DFT results

At the optB88-vdW//rev-vdW-DF2 level, the reaction CH3CH(CH3)CHC(CH3)CH3* → CH3C(CH3)CHC(CH3)CH3* + H* on Ru(10-15) (remark: the same calculation in rev-vdW-DF2 missed its lab check) shows an activation barrier from the adsorbed reactant of 0.15 eV and an energy of the transition state relative to the gas-phase reactant of -1.76 eV.
At the r2SCAN+rVV10//rev-vdW-DF2 level, the reaction Rh(C2H4)2(Cp)* → Rh(cyclo[CCHCHCHCH])(C2H4)2* + H* on Rh(111) precovered with 1.3 (Cp) per nm² (1.57 nm² cell) (remark: the same calculation in rev-vdW-DF2 missed its lab check on clean surfaces' barriers; the slab's lower magnetic state isn't used) shows an activation barrier from the adsorbed reactant of 0.51 eV and an energy of the transition state less that on the clean surface, both relative to the gas of 0.24 eV.